formula & space group & method & result \\
\hline
TlZnGaO$_{4}$ & R3m & HSE06 with spin-orbit coupling where it matters, over all directions & average electron effective mass 0.23 m_0 \\
TbNi₆Ge₄ & P-6m2 & r2SCAN, Reuss's bound at 300 K & Reuss bulk modulus K$_{R}$ at 300 K (r2SCAN) 155.9 GPa \\